Calculated properties

According to r²SCAN+rVV10, a neutral N vacancy in Li2ZrN2 (space group P-3m1) has a total magnetic moment change ΔM upon vacancy formation of 0.00 Bohr magnetons.
At the hybrid DFT (HSE06) level, Ba8Ti3Nb4O24 (space group P-3m1) (carriers: electrons) (remark: or more) shows an effective mass m* of electrons along the axis of largest mass from the HSE06 hybrid functional of 50 mₑ.
According to r²SCAN+rVV10, HoTaO<sub>4</sub> (space group P2/c, monoclinic) (remark: 4f moments left out) has a magnetization M of 0.00 μB/atom.
At the DFT (r2SCAN) level, Ca<sub>12</sub>PtV<sub>7</sub>O<sub>32</sub> (space group P1, triclinic) (remark: the magnetic order is undecided) shows a magnetization M of 0.02 μB/atom.
At the r²SCAN+rVV10 level, PtIn<sub>31</sub>Sb<sub>32</sub> (space group P-43m, cubic) shows a G of 16 GPa and a Young's modulus of 44 GPa.
According to r²SCANh, anatase TiO<sub>2</sub> has a theoretical band gap E<sub>g</sub> of 3.40 eV. As measured, it has a band gap of 3.2 eV (anatase).
According to r²SCAN+rVV10, CO2 (space group Cmce) has a B<sub>0</sub> of 11 GPa. Experimentally, CO2 (I, Pa-3) has a bulk modulus of 6 GPa (high-pressure phase, zero-pressure value).
According to r²SCAN+rVV10, the (210) facet of MgB<sub>4</sub> (space group Pnma, orthorhombic) has an E<sub>surf</sub> of 2.02 J/m^2.